First-principles data

According to r²SCAN, Ti6Pt7Al16 (Fm-3m) has a density of 7.70 g/cm³, an energy above competing phases of -5 meV/atom, a cohesive energy of 5.20 eV/atom and a states at Fermi level of 0.32 per eV per atom.

According to derived from HSE06, and from the study of self-trapping (r2SCAN, with the carrier's self-interaction removed), with any spin-orbit correction, Ca2HoTaO6 (P21/c) (remark: 4f levels left out) has a calculated band gap, with any spin-orbit shift, less the depth of the self-trapped hole's level of 3.57 eV.

According to r²SCAN, SrGa2Br6 (P42/m) has a density of 3.17 g/cm³, an energy above competing phases of -30 meV/atom and a cohesive energy of 3.14 eV/atom.

At the r2SCAN+rVV10 level, the (10-11) Ge4TeSe3 surface (R3m) shows a surface energy of 0.39 J/m².

According to r2SCAN+rVV10, BiSbTe3 (P2/m) has a volume of 34.2 Å³ per atom.

At the PBEsol level, the (121) V6Si5 surface (Ibam) shows a work function of 4.26 eV.

According to r²SCAN, Hg3Al2Se6 (R3) has a net moment of 0.00 μB per atom.

According to DD-RSH-CAM with spin-orbit coupling, RbAg2SbS4 (P3221) has a calculated excess of the least direct gap over the band gap by DD-RSH-CAM of 0.13 eV.

At the r2SCAN+rVV10 level, Cu4Sn7S16 (R-3m) shows a density of 4.67 g/cm³, an energy above competing phases of 5 meV/atom and a cohesive energy of 3.82 eV/atom. Experimentally, it has a density of 4.697 g/cm³ (trigonal, single crystal, calculated from X-ray cell).

According to r2SCAN+rVV10, the (001) RhI3 surface (C2/m) has a surface energy of 0.13 J/m².

According to r²SCAN, Fe2IrSi (F-43m) has a volume of 12.2 Å³ per atom.

According to r2SCAN+rVV10, BaZnOS (Cmcm) has an energy of formation of -2.10 eV per atom.

At the r2SCAN+rVV10 level, cubic double perovskite Ba2ZnWO6 shows a density of 7.76 g/cm³, an energy above competing phases of -31 meV/atom and a cohesive energy of 5.94 eV/atom.

According to r²SCAN, Sr2GeS4 (P21/m) has a volume of 25.4 Å³ per atom.

At the r²SCAN level, β-Sr2SiO4 (P21/c) shows a shear modulus of 50 GPa and a Young's modulus of 126 GPa.

According to r2SCAN, against HSE06's band edges, Na_Sr in brownmillerite Sr2In2O5 has a defect's deepest level, from the nearer band edge of 0.35 eV, a defect's acceptor level, above the valence-band top of 0.35 eV, a defect's classical barrier to capture of 0.40 eV and a peak energy of the acceptor's emission of 1.14 eV.

According to r²SCAN, Pb2TmSbO6 (C2/c) (remark: 4f moments left out) has a net moment of 0.00 μB per atom.

According to PBEsol, Zr3AsTe3 (P21/m) has a bulk modulus of 63 GPa.

At the HSE06 level, LiBa16Ag7Sc8O32 (I4/mmm) shows a calculated band gap of 3.22 eV.

According to r²SCAN, Ag2InAlO4 (P-3m1) has a density of 6.82 g/cm³, an energy above competing phases of 96 meV/atom and a cohesive energy of 4.50 eV/atom.

According to r²SCAN, GdHg5 (P-62m) has a bulk modulus of 54 GPa.

According to r²SCAN, H_i in Sc2CoSn6 (Cmmm) has a binding energy of one added H atom of -0.41 eV, a volume that one added H atom takes up of 1.9 Å³ and a change of the cell's net moment with one H atom added of 0.00 μB.

At the PBEsol level, Ti16MnC8As7 (P-6m2) shows an energy of formation of -0.88 eV per atom.

According to HSE06, Ca15CdAl24O52 (R3m) has a calculated band gap with spin-orbit coupling of 5.35 eV.